| Formula | Symmetry | Method | Remark | Enthalpy of formation [eV atom⁻¹] |
|---|---|---|---|---|
| orthorhombic As2 In3 Sb1 | Immm, orthorhombic | PBEsol | - | -0.03 |
| Cd3PdGa3Sn2 | P-62m | r²SCAN | - | -0.02 |
| monoclinic I1 Mg1 Sb1 Te2 | C2/m, monoclinic | PET-OMAD-S (machine-learned potential) | - | -0.56 |
| La2PtSb2 | P63/mmc | HSE06 | doubtful: it includes the strain energy of another functional's geometry | -1.47 |
| TiZnGa | P63/mmc | RPA@r2SCAN | - | -0.36 |
| tetragonal Fe7 Ni1 | I4/mmm, tetragonal | LDA | - | 0.05 |
| orthorhombic Cd3 Mg1 Se3 Te1 | Pmm2, orthorhombic | PBEsol | - | -0.57 |
| Ca8Mg6AlCd | Cmmm | r²SCAN | - | -0.13 |
| Cd3Zn2Se5 | I-4m2 | PBEsol | - | -0.59 |
| orthorhombic Si1 Ti5 | Cmmm, orthorhombic | PBEsol | doubtful: it relaxed to a cell whose proportions differ from the given one's by over 8% | -0.31 |
| rhombohedral Cd3 O6 Y2 | R3m, rhombohedral | MACE-MPA-0 (machine-learned potential) | - | -2.23 |
| hexagonal Ag1 Co4 Ni1 | P-6m2, hexagonal | MS-B86bl | - | 0.15 |